Simulation summary

* monoclinic Hf4PtZn in C2/m: PBEsol mean density of states in a window of roughly ±0.2 eV centred on EF 0.631 states/eV per atom